First-principles data

Crystal; Space group; Case; Method; QTAIM atomic charge q(N) [e]; Volume of the N atom's Bader basin [Å3]
IrO2; P42/mnm; N trapped at a vacancy of Ir, N next to 1 O, host O displaced off the lattice sites; r2SCAN; 0.05; 7.8